DFT results

According to r²SCAN ΔSCF on HSE06 geometries, a Si atom (bonded to 1 O at 1.88 Å and 3 Si at 2.34 to 2.37 Å; 2.5 Å from the defect's centre; 0.8 Å into the Si from the interface) at interstitial H (charge +1; 1.3 Å into the amorphous SiO2 from the interface) in a stack of (110)Si/SiO2 structure (remark: atoms' shifts narrowly missed their lab check; one small model of the interface; the frozen core made Si's shifts 12% too large in test molecules) has a defect-induced shift in the Si 2p binding energy of the same atom of 0.71 eV.